DFT (r2SCAN) predicts that Ca3Y2Sb4 (P21/c) has a density ρ of 4.84 g/cm3, an energy above the lowest-energy combination of other phases of 35 meV per atom and a cohesive energy per atom of 4.02 eV/atom.
r²SCAN+rVV10 gives Al2TiS4 (Cmcm) a density ρ of 3.04 g/cm3, an energy above the lowest-energy combination of other phases of 45 meV per atom, a cohesive energy per atom of 4.87 eV/atom and a total DOS at the Fermi energy of 0.18 per eV per atom.
r²SCAN+rVV10 predicts that LaHfSbO5 (C2/m) has a density ρ of 7.53 g/cm3, an energy above the lowest-energy combination of other phases of 141 meV per atom and a cohesive energy per atom of 6.50 eV/atom.
DFT (r2SCAN) gives InHf3N5 (C2/m) a density ρ of 10.15 g/cm3, an energy above the lowest-energy combination of other phases of 167 meV per atom and a cohesive energy per atom of 6.36 eV/atom.
r²SCAN+rVV10 predicts that Ni2ZrS4 (Cmmm) has a density ρ of 4.64 g/cm3, an energy above the lowest-energy combination of other phases of 116 meV per atom and a cohesive energy per atom of 4.96 eV/atom.
r²SCAN+rVV10 predicts that CuC5 (Cmcm) has a density ρ of 3.48 g/cm3, an energy above the lowest-energy combination of other phases of 350 meV per atom, a cohesive energy per atom of 6.76 eV/atom and a total DOS at the Fermi energy of 0.13 per eV per atom.
r²SCAN+rVV10 gives Mg3P2 (P42/nmc) a density ρ of 2.07 g/cm3 and a cohesive energy per atom of 3.29 eV/atom. Measurements on Mg3P2 (Ia-3) find a density of 2.055 g/cm³.
DFT (r2SCAN) gives Y4CoSi2 (Pm) a density ρ of 4.84 g/cm3, an energy above the lowest-energy combination of other phases of 37 meV per atom, a cohesive energy per atom of 4.95 eV/atom and a total DOS at the Fermi energy of 0.51 per eV per atom.